Computed values

Within r²SCAN+rVV10, TlCuBeSe2 (thallium copper beryllium selenide) (Cmme) is found to have a theoretical density of 7.13 g/cc, a ΔE vs. competing phases of 38 meV/atom and an E_coh of 3.68 eV per atom.
PbSb2O6-type SrSb2O6 was studied in r²SCAN+rVV10, where its theoretical density equals 5.49 g/cc, its ΔE vs. competing phases equals -86 meV/atom and its E_coh equals 4.87 eV per atom.
Within r2SCAN, Ag2BiTaO6 (silver bismuth tantalum oxide) (R3) is found to have a theoretical density of 8.22 g/cc, a ΔE vs. competing phases of 125 meV/atom and an E_coh of 4.70 eV per atom.
Within PBE, Ta3Nb2Sn2Te2 (tantalum niobium tin telluride) (Cm) is found to have a theoretical density of 10.50 g/cc, a ΔE vs. competing phases of 70 meV/atom, an E_coh of 5.66 eV per atom and a D(EF) of 0.52 per eV per atom.
MgAl2Si2 (magnesium aluminum silicide) (P-3m1) was studied in r2SCAN, where its theoretical density equals 2.34 g/cc, its ΔE vs. competing phases equals 38 meV/atom, its E_coh equals 3.67 eV per atom and its D(EF) equals 0.13 per eV per atom.
Within PBEsol, CoPt4CuAl2 intermetallic (Amm2) is found to have a theoretical density of 14.67 g/cc and a D(EF) of 0.42 per eV per atom.
Within r2SCAN, PdPtIn (C2/m) is found to have a theoretical density of 13.88 g/cc, a ΔE vs. competing phases of 23 meV/atom, an E_coh of 4.58 eV per atom and a D(EF) of 0.29 per eV per atom.
TiIrGe (Pnma) was studied in r2SCAN, where its theoretical density equals 11.37 g/cc, its ΔE vs. competing phases equals -74 meV/atom, its E_coh equals 6.01 eV per atom and its D(EF) equals 0.77 per eV per atom.
Within PBE, Hf2Pd3Au3 intermetallic (Pmm2) is found to have a theoretical density of 15.21 g/cc, a ΔE vs. competing phases of 15 meV/atom, an E_coh of 4.80 eV per atom and a D(EF) of 0.39 per eV per atom.
RhGe (rhodium germanide) (P6/mmm) (treated as non-magnetic) was studied in r2SCAN, where its theoretical density equals 8.83 g/cc, its E_coh equals 5.02 eV per atom and its D(EF) equals 0.298 per eV per atom. As measured, RhGe (Pnma) has a density of 9.8 g/cm³.
ThVB4 (thorium vanadium boride) (Cmmm) was studied in r2SCAN, where its theoretical density equals 8.19 g/cc, its ΔE vs. competing phases equals 0 meV/atom, its E_coh equals 6.61 eV per atom and its D(EF) equals 0.09 per eV per atom.
Within r2SCAN, Al6Ca4O12Te (I-43m) is found to have a theoretical density of 2.77 g/cc, a ΔE vs. competing phases of -5 meV/atom and an E_coh of 6.09 eV per atom.
Within PBE, CsCl-type RuSc is found to have a theoretical density of 7.33 g/cc, a ΔE vs. competing phases of -101 meV/atom, an E_coh of 5.95 eV per atom and a D(EF) of 0.98 per eV per atom. In the lab, RuSc (Pm-3m) shows a density of 7.4 g/cm³ (B2).
Within r²SCAN-D4, AlIn[Co(CN)6]2 at +1.2% strain is found to have a theoretical density of 1.83 g/cc and a largest cavity diameter of 3.62 Å.
NbHf3C2N2 (R-3m) was studied in r2SCAN, where its theoretical density equals 12.01 g/cc, its ΔE vs. competing phases equals 9 meV/atom, its E_coh equals 7.71 eV per atom and its D(EF) equals 0.28 per eV per atom.
LaIr4B4 (P42/n) was studied in PBEsol, where its theoretical density equals 13.62 g/cc and its D(EF) equals 0.26 per eV per atom.